DFT results

Crystal, System, Functional, Remark, Result
F-terminated Si(100)-(2×1) (one F per dimer atom), "one impact of a neutral 25 eV Ar atom, incident along the normal, on a line that passes 1.28 Å from F 1.5 Å above the top and 1.26 Å from Si at the top, slab at 0 K, depths below the host's highest atom, negative above it", r2SCAN molecular dynamics, "one trajectory, not a mean", kinetic energy (KE) of the bombarding particle after 1.2 fs 25.02 eV; kinetic energy (KE) of the bombarding particle after 7.1 fs 24.92 eV; kinetic energy (KE) of the bombarding particle after 13.1 fs 23.92 eV; kinetic energy (KE) of the bombarding particle after 19.3 fs 19.98 eV; kinetic energy (KE) of the bombarding particle after 20.6 fs 19.00 eV; kinetic energy (KE) of the bombarding particle after 26.2 fs 16.74 eV
adsorbate-free W(100), "one impact of a neutral 15 eV He atom, normally incident, aimed 1.87 Å from one top-layer W atom and 1.94 Å from another, substrate temperature 0 K, depths relative to the highest substrate atom, negative above it", r2SCAN molecular dynamics, "one trajectory, not a mean", kinetic energy (KE) of the bombarding particle after 0.5 fs 14.91 eV; kinetic energy (KE) of the bombarding particle after 2.9 fs 14.70 eV; kinetic energy (KE) of the bombarding particle after 5.4 fs 14.18 eV; kinetic energy (KE) of the bombarding particle after 7.9 fs 13.06 eV; kinetic energy (KE) of the bombarding particle after 10.6 fs 11.10 eV; kinetic energy (KE) of the bombarding particle after 13.6 fs 5.54 eV
adsorbate-free Pt(111), "one impact of a neutral 6.8 eV Xe atom, incident at 30° from the normal, on a line that passes 0.61 Å from Pt at the top and 0.42 Å from Pt 2.3 Å below the top, slab at 0 K, depths below the host's highest atom, negative above it", r2SCAN molecular dynamics, "one trajectory, not a mean", kinetic energy (KE) of the bombarding particle after 1.3 fs 6.86 eV; kinetic energy (KE) of the bombarding particle after 24 fs 6.91 eV; kinetic energy (KE) of the bombarding particle after 44.4 fs 6.89 eV; kinetic energy (KE) of the bombarding particle after 65 fs 6.55 eV; kinetic energy (KE) of the bombarding particle after 86.6 fs 5.29 eV; kinetic energy (KE) of the bombarding particle after 113.2 fs 1.34 eV
graphite(0001) surface, "one impact of a neutral 5 eV Ar atom, projectile launched 60° from the normal, aimed to miss one top-layer carbon atom by 1.80 Å and another by 0.95 Å, 0 K substrate, depths taken from the highest host atom, negative above it", r2SCAN molecular dynamics, "the total energy wasn't well conserved; one trajectory, not a mean", kinetic energy (KE) of the bombarding particle after 1.3 fs 5.03 eV; kinetic energy (KE) of the bombarding particle after 15.6 fs 5.00 eV; kinetic energy (KE) of the bombarding particle after 28.6 fs 4.84 eV; kinetic energy (KE) of the bombarding particle after 41.6 fs 4.42 eV; kinetic energy (KE) of the bombarding particle after 54.6 fs 3.93 eV; kinetic energy (KE) of the bombarding particle after 57.2 fs 3.86 eV